Computed values

| Crystal | System | Method | Restoring force F acting on the recoiling W atom at 159.25 fs [eV/Å] | Restoring force F acting on the recoiling W atom at 207.25 fs [eV/Å] | Restoring force F acting on the recoiling W atom at 261.25 fs [eV/Å] |
|---|---|---|---|---|---|
| (110) surface of tungsten, initially bare, with 1.2 oxygen atoms added per square nanometer | recoil ejection of W from the surface, one trajectory following a 11.45 eV push of W directly away from the surface along its normal, 10 W-W and 1 W-O bonds holding it, 1.16 Å beneath the uppermost atom, 0.85 nm² cell at 0 K | r2SCAN molecular dynamics | 1.16 | 0.49 | 0.22 |